Calculated properties

crystal	space group	case	functional	remark	result
reduced-density amorphous InGaZnO4 (ρ = 4.75 g cm⁻³)	-	H atom (of a hydroxyl; nearest O at 0.975 and 1.91 Å; its O has Ga at 1.83 Å (which has 4 O), Zn at 2.01 Å (4 O)) at interstitial H (charge -1; as a hydroxyl; nearest metals Ga at 2.3 Å, Zn at 2.4 Å, In at 2.6 Å, Zn at 2.9 Å and In at 3.0 Å)	LAK on r²SCAN geometries	such values missed their lab check, which had only other elements; a learned potential made the glass; metals trap two of the electrons, and in HSE06 such forms are almost never as stable as charge +1	C_Q(²H) 0.265 MHz; quadrupole asymmetry parameter η 0.05
GaAs	-	tungsten in an interstitial position (W_i), uncharged defects, concentration 1×10^20 cm^-3	PBEsol (partly with r²SCAN force constants) + T-matrix and Boltzmann transport	the same calculation in r2SCAN missed its lab check; from a small supercell, whose images affect the defect strongly; the force constants are rough	lattice thermal conductivity κL at 200 K 20.0 W m-1 K-1; lattice thermal conductivity κL at 400 K 12.1 W m-1 K-1; lattice thermal conductivity κL at 600 K 8.83 W m-1 K-1
clean Ru(0001)	-	full inhibitor layer of 1-octanethiol (bound by OctSH → C8H17S* + ½ H2), A = 1.57 nm², θ = 5.7 molecules nm⁻²	RPBE//r²SCAN+rVV10	r2SCAN+rVV10 missed its lab check on layers' densities and losses	mean reaction energy per molecule -0.64 eV; reaction energy for refilling the vacancy left by the most weakly bound molecule 0.64 eV
OH-terminated amorphous SiO2 (4.1 OH nm⁻²)	-	reaction [C5H9O2]* + HfCl4 → Cl* + [C5H9O2]HfCl3 at a full inhibitor layer of pivalic acid (bound by tBuCOOH + OH* → C5H9O2* + H2O; 2.8 per nm²), 1.45 nm² periodic slab model	rev-vdW-DF2//r²SCAN+rVV10	not checked against measurements; one patch of a glass that a learned potential made; the slab has a lower form	energy of the adsorbed products relative to the separated reactants -0.63 eV; overall reaction energy, separated reactants to separated products 0.19 eV
monoclinic ZrO2	P21/c	Te on O's site, on the O site with 3 Zr neighbours at a mean 2.09 Å, net spin 0 μB at charge 0 and 1 μB at charge -1	r2SCAN meta-GGA	-	mass-weighted structural difference ΔQ = (Σ mi ΔR_i²)^½ between charge states 0 and -1 1.58 amu^½ Å; peak atomic displacement for the 0/-1 charge-state pair 0.15 Å
hydroxylated (-111) face of monoclinic-phase HfO2 with singly coordinated OH at 2.3 nm⁻² and bridging OH at 2.3 nm⁻²	-	band of the O-H stretch of OH bonded to Hf (one mode per cell) at the reacting site before the step O-H* + WF6 → O-WF5* + HF, slab model with a cell area of 1.3 nm²	DFT (PBEsol)	not checked against measurements	IR intensity per cell with the field normal to the surface 11 km/mol
TiN	Fm-3m	silicon hopping between interstitial positions	RPBE on r²SCAN geometries	not checked against measurements	migration barrier in all three dimensions 2.19 eV; highest saddle-point energy along the Si diffusion path relative to bulk Si 9.90 eV
In-substituted Cu(111) (one host atom replaced in the top layer)	-	-	RPBE on rescaled rev-vdW-DF2 geometries	the same calculation in rev-vdW-DF2 missed its lab check on pure metals	energy change on replacing one copper atom with indium drawn from gaseous InH3 less 3/2 H2, the removed atom going to solid copper -2.31 eV; E_seg (vs. equivalent site 4.1 Å deep, negative when this site is preferred) -1.03 eV